Calculated properties

G0W0@ωB97X-D3(BJ)//ωB97X-D3(BJ) gives gaseous Ir(CO)2 (name: dicarbonyliridium) (remark: not checked against measurements) a BE of occupied level 7 (levels counted from the highest, degeneracies grouped) of 14.8 eV, a BE of occupied level 8 (levels counted from the highest, degeneracies grouped) of 16.5 eV, a BE of occupied level 9 (levels counted from the highest, degeneracies grouped) of 17.4 eV, a BE of occupied level 10 (levels counted from the highest, degeneracies grouped) of 19.4 eV, a BE of occupied level 11 (levels counted from the highest, degeneracies grouped) of 19.8 eV and a BE of occupied level 12 (levels counted from the highest, degeneracies grouped) of 35.6 eV.
GGA-PBEsol predicts that diffusion of the N vacancy along the Σ7 (21-30) twin boundary in WC-type TaN (remark: not checked against measurements) has a ΔE_seg (reference: same defect in bulk TaN, negative = segregation favored) of -2.81 eV.
r2SCAN on r2SCAN+rVV10 geometries predicts that a Ti atom (in Cl3Ti; bonded to 3 Cl, and to 3 O of the surface) of the adsorbed product of the step O-H* + TiCl4 → O-TiCl3* + HCl on OH-terminated MgO(111) with a bridging OH density of 13.1 nm⁻² (adsorption density 1.09 nm⁻²) (remark: the product may have lower forms) has a Bader effective charge of titanium in the ground state of 2.16 e.
r²SCAN gives an In atom (bonded to 6 O; 3.63 Å from the defect) at interstitial H (charge -1; as H on metal; nearest metals In at 1.9 Å, In at 2.0 Å, Ga at 3.2 Å, Ga at 3.2 Å and In at 3.5 Å) in In-Ga-O in the amorphous phase (In:Ga at. ratio 1:2) (remark: such values missed their lab check, which had only other elements; a learned potential made the glass; usually not the lowest form at this charge; includes a lasting rearrangement of the glass) a nuclear quadrupole interaction constant C_Q(¹¹⁵In) of -167 MHz and an electric field gradient asymmetry parameter of 0.65.
r2SCAN+rVV10 gives layered hexagonal (held flat) AlN with Zn on 16.7% of the cation sites and Ti on 16.7% of the cation sites (clamped to the wurtzite phase's (0001) plane at +2% biaxial strain, one quasi-random Al32Zn8Ti8N48 cell) a mean net Bader charge of Al of 2.52 e, a mean net Bader charge of Zn of 1.15 e, a mean net Bader charge of Ti of 2.04 e and a mean net Bader charge of N of -2.21 e.
DD-PBE0 on HSE06 geometries gives Mo on Zr's site in monoclinic ZrO2 in P21/c (charge -1, spin 3/2, about C1 symmetry, nucleus: O with 3 Zr at 2.13 to 2.26 Å and 1 Mo at 2.22 Å, 2.22 Å from the atom with the most spin) a ¹⁷O Fermi contact term of -3.58 MHz, an anisotropic ¹⁷O hyperfine coupling constant b (A∥ = a + 2b) of 1.34 MHz, an electric quadrupole interaction constant eQV_zz/h of O-17 of -0.85 MHz and a ∫(ρ↑ − ρ↓) dV over the atom's Voronoi cell of 0.063 electrons.
DD-r2SCAN predicts that the point defect Sc_Si in β-SiC (overall spin moment 0 μB when the defect charge is +1, 1 μB when it is 0) (remark: the spin is unsure; may be a broken-symmetry spin state) has an offset ΔQ of the potential energy curve minima for charge states +1 and 0 of 1.21 amu^½ Å and a maximum atomic displacement between charge states +1 and 0 of 0.17 angstrom.
harmonic transition-state theory on RPBE//rev-vdW-DF2 gives the elementary step MoOCl4* → MoCl4* + O* on the Si termination of tetragonal MoSi2(112) at 6.5 nm⁻² Cl precoverage (surface cell area 1.24 nm²) (remark: the surface itself rearranges; the layer rearranges into a higher form than its reference, and a lower one may exist; an adsorbed state may be short-lived; may include a further rebuilding of the surface; the barrier may be far too high, as the top wasn't joined to the reactant; no saddle, as the path falls straight to the products; may be too fast, as any rise to the separated fragments isn't counted; the reactant is unbound in this method, so this means little) a 200 °C forward rate constant, log10(k/s⁻¹) of -10.1, a 300 °C forward rate constant, log10(k/s⁻¹) of -6.5 and a 400 °C forward rate constant, log10(k/s⁻¹) of -4.0.
r2SCAN-D4/SMD//B3LYP-D4 predicts that cleavage of the GeH-Ge back bond (the Ge-Ge bond) by aqueous OH⁻ at a corner of a ten-atom Ge cluster capped with H, representing a Ge(111) face (3 more waters included explicitly, 1 mol dm⁻³ etchant, proceeds directly with no adduct) (remark: this method missed its lab check; the change with temperature is unreliable; ωB97M-V's barriers for Ge and SiGe are far above those from measured etch rates) has a log10 of the Eyring rate constant per bond (s⁻¹) at 80 °C and 1 M etchant of -4.6.
r2SCAN with half a core hole predicts that an O atom (neighbours Zn at 1.97 Å (which has 4 O), Zn at 1.98 Å (5 O), In at 2.10 Å (6 O), In at 2.27 Å (5 O)) in amorphous In-Ga-Zn oxide (In:Ga:Zn = 1:1:4) (defect-free, quenched sample 6, 1 eV broadening, energy scale calibrated to ZnO's measured peak) (remark: not checked against measurements; a learned potential made the glass) has an O K-edge XAS peak cross-section (1st of 3 peaks) of 0.73 Mb, an O K-edge absorption cross section at the 2nd of 3 peaks of 1.15 Mb and an oxygen K-edge X-ray absorption cross section at peak 3 of 3 of 1.15 Mb.
r2SCAN + one-dimensional multiphonon theory with HSE06 coupling gives the P_Si–O_i center in α-quartz SiO2 (net magnetization 0 μB (q = +1), 1 μB (q = 0), metastable geometry for q = 0) (remark: one vibration describes it poorly; from an extrapolated curve; such values missed their lab check badly, and real capture can be far faster) an electron capture cross-section σ_n at 300 K via direct multiphonon emission, defect charge q = +1 before capture of 1.8e-14 cm².
RPBE gives Mn migration in bulk Ru (remark: the same calculation in r2SCAN missed its lab check) an activation enthalpy of diffusion, including any defect formation enthalpy of 4.64 eV.
r²SCAN predicts that Cu occupying Al sites at the coincidence-lattice interface of NiAl(110) against Ta-terminated TaN(0001) (WC structure) (one impurity atom per 1.51 nm², near-coincidence match of 13:20 surface cells, in-plane rotation 16.1°, misfit accommodated by straining TaN 1.5% and -0.6%) (remark: not checked against measurements; an idealized interface, with no sites tried inside the TaN; the host has moments that may be an artifact; the conductor would break within itself first) has a ΔE_seg (substitutional site in bulk NiAl → TaN fracture surface, < 0 if bound) of 1.32 eV.
HSE gives an interstitial H atom near the interface of a HfO2 layer on Si(001) (interface 2, HfO2 against the lower (001) face of Si, 7.9 Å into the Si, bonded to 2 Si when charged +1, to 1 Si when charged -1) (remark: one site in one model; a metastable level; its depth differs with its charge; this method missed its lab check; includes rebonding) a vertical charge transition level above the Si VBM (charge -1 → 0) of 0.33 eV and a total mass-weighted displacement, 0/-1 of 5.6 amu^½ Å.
r²SCAN gives a Zn atom (bonded to 4 O; 2.98 Å from the defect) at interstitial H (charge -1; as a hydroxyl; nearest metals Zn at 2.4 Å, Zn at 2.5 Å, Zn at 2.6 Å, Zn at 2.6 Å and Zn at 2.8 Å) in Ga-Zn-O in the amorphous phase (Ga:Zn at. ratio 1:5) (remark: such values missed their lab check; a learned potential made the glass; it may ionize in a larger cell; metals trap two of the electrons, and in HSE06 such forms are almost never as stable as charge +1; includes a lasting rearrangement of the glass) a ⁶⁷Zn quadrupole coupling constant (C_Q) of 20.2 MHz and an electric field gradient asymmetry parameter of 0.13.
HSE predicts that P on Si's site next to interstitial O in beta-Si3N4 in P63/m (net spin 0 μB at charge +1 and 1 μB at charge 0, in a metastable form at charge +1) (remark: it has rearranged away from the named sites; the pair isn't bound at some charges; such energies were too low in their lab check) has a vertical emission energy for radiative electron capture at charge state +1 of 1.30 eV and an E_abs for hole photoemission to the valence band from q = +1 (vertical) of 4.46 eV.
r2SCAN molecular dynamics gives the recoil ejection of H from the surface of clean Cu(111) + 13.7 H/nm² (outermost H atom with 3 H-Cu bonds to the surface, 2.76 eV recoil along the outward surface normal, 0.66 nm² cell, 0 K, single trajectory) a rise in potential energy 2.42 fs into the simulation of 0.56 eV, a rise in potential energy 5.38 fs into the simulation of 1.60 eV, a rise in potential energy 9.9 fs into the simulation of 2.32 eV and a rise in potential energy 15.62 fs into the simulation of 2.53 eV.
RPBE on r2SCAN geometries gives Sn diffusion via vacancies in NiSi2 in Fm-3m (substituting for Si, as a complex with a vacant Si site) (remark: not checked against measurements) a solute–vacancy binding energy (positive = attractive) of 0.44 eV.
r2SCAN on HSE06 geometries predicts that Zr on La's site next to interstitial O in hexagonal La2O3 in P-3m1 (charge 0, spin 1/2, about Cs symmetry, nucleus: O with 1 Zr at 2.02 Å, 1 O at 2.12 Å and 2 La at 2.47 Å, part of the defect, 2.12 Å from the atom with the most spin) (remark: this charge is never the stable one) has an electric quadrupole interaction constant eQV_zz/h of O-17 of -7.57 MHz and a ∫(ρ↑ − ρ↓) dV over the atom's Voronoi cell of 0.449 electrons.
r2SCAN+rVV10 predicts that (0001)-oriented wurtzite Al0.67Sc0.33N sandwiched between bottom Mo(110) and top W(110) in short circuit (8 cation planes thick, ordered alloy with zigzag chains of the rarer cation, bcc Mo and bcc W strained to fit the film, abrupt single-domain model, polarized toward the top interface, at the interface that the polarization points away from) (remark: not checked against measurements) has a 2D density of N(film)···Mo(electrode) close contacts of 19.3 per nm², a shortest N(film)–Mo(electrode) distance of 2.06 angstrom, an average contact length d_avg from nitrogen in the film to molybdenum in the electrode of 2.32 angstrom, a 2D density of Al(film)···Mo(electrode) close contacts of 13.3 per nm², a shortest Al(film)–Mo(electrode) distance of 2.66 angstrom and an average contact length d_avg from aluminum in the film to molybdenum in the electrode of 2.92 angstrom.
RPBE on r2SCAN geometries predicts that B substituted at the Mo position in non-crystalline MoN (site average) (remark: not checked against measurements; a learned potential made the glass; only 1 site gave a value; sites were chosen for an easy hop of the host's atom) has an impurity–vacancy binding energy with a neighboring V_Mo (positive values mean attraction) of 0.61 eV.
PBEsol on r2SCAN geometries predicts that Cl on O's site (1.6 Å into the orthorhombic Hf0.5Zr0.5O2 from the electrode's outer plane that the polarization points towards; nearest its centre are Cl at 0.0 Å, Ti at 2.5 Å and Ti at 2.5 Å) in a stack of orthorhombic Hf0.5Zr0.5O2 thin film between (111)-oriented TiN electrodes (remark: atoms' shifts narrowly missed their lab check; one small model of the interface; includes a wider rearrangement of the stack; atoms move off their sites; the stack's own moments are left out) has an initial-state ΔBE(Ti 2p) due to the defect (single atom, lower ΔBE of 2 site types 2.5 Å from defect center) of -0.22 eV, a defect-induced initial-state Ti 2p binding-energy shift for one atom 2.5 Å from the defect center (higher-valued of 2 site types at that distance) of 0.06 eV, an initial-state ΔBE(Zr 3d) due to the defect (single atom, lower ΔBE of 2 site types 2.5 Å from defect center) of -0.06 eV, a defect-induced initial-state Zr 3d binding-energy shift for one atom 2.5 Å from the defect center (higher-valued of 2 site types at that distance) of 0.00 eV, an initial-state Ti 2p BE with the defect minus that without it, for one atom 2.6 Å from the defect center of 0.09 eV and an initial-state O 1s BE with the defect minus that without it, for one atom 2.9 Å from the defect center of 0.13 eV.
r2SCAN+rVV10//rev-vdW-DF2 predicts that the reaction HfCp(NH)Cl3* + H* → HfCp(NH)Cl2* + HCl* on Hf/N-terminated HfN(100) (remark: the same calculation in rev-vdW-DF2 missed its lab check; only an estimate, as no saddle converged; a reactant or product has no intact minimum) has an activation energy relative to the separately adsorbed reactants of 3.83 eV.
rev-vdW-DF2//r2SCAN+rVV10 gives the reaction O-H* + SiH3(NiPr2) → O-SiH3* + HNiPr2 (first ligand exchange) on (001) surface of monoclinic HfO2, hydroxylated with 7.6 bridging OH per nm² (1.06 nm² supercell) (remark: not checked against measurements; other bonds change too) a reaction energy with reactants and products at infinite separation of -0.73 eV, a reaction energy ΔE_r before product desorption, referenced to the separated reactants of -1.38 eV and a gaseous product desorption energy of 0.65 eV.